DFT results

Task: estimate the DFT (PBEsol) result for V_Pd× in HfPdSi (Pnma) (24-atom supercell, elemental reference states) (remark: doubtful: it includes the strain energy of another functional's geometry).
Answer: defect formation energy 3.08 eV

Task: estimate the DFT (PBE) result for V_Zr× in ordered Hf₀.₅Zr₀.₅O₂ (I4₁/a) (24-atom supercell, elemental reference states) (remark: doubtful).
Answer: defect formation energy 16.28 eV

Task: estimate the DFT (PBEsol) result for a neutral Zn vacancy (site 3 of 6) in Zn6S4SeTe (P3m1) (36-atom cell, from the pure elements).
Answer: defect formation energy 2.86 eV

Task: estimate the DFT (PBE) result for Asᵢ× in GaB₆As (C2) (32-atom supercell, elemental reference states).
Answer: defect formation energy 2.20 eV

Task: estimate the DFT (PBE) result for a neutral H interstitial in AlScInN3 (P3m1) (24-atom cell, from the pure elements).
Answer: defect formation energy 2.04 eV

Task: estimate the DFT (PBEsol) result for V_Cu× in KCu₄Se₃ (P4/mmm) (32-atom supercell, elemental reference states).
Answer: defect formation energy 0.25 eV

Q: What does PET-OMat-S (machine-learned potential) give for V_Mn× in MnSe (R3̄m) (manganese-rich, 28 atoms/cell)?
A: The defect formation energy is -0.42 eV.

Task: estimate the r2SCAN meta-GGA result for V_Al× (site 1 of 3) in tetragonal ZrAl₃ (aluminum-rich, 40 atoms/cell).
Answer: defect formation energy 2.07 eV